Calculated properties

1. Li4Ba (P63/mmc, #194): r2SCAN bulk modulus 11 GPa
2. Sc6P2OS3 (C2/m, #12): r2SCAN bulk modulus 104 GPa